Simulation summary

Formula  System  Method  Remark  Standard reduction potential vs SHE [V]
aqueous half-reaction [Co(H3SiO4)(H2O)5]²⁺ + e⁻ ⇌ [Co(H3SiO4)(H2O)5]⁺  ligand, in any protonation state: silicate  ωB97M-V/SMD//B3LYP-D4 with no outer waters and a literature proton hydration energy  this method missed its lab check; the method's mean absolute error on like measurements is 0.49 V  2.25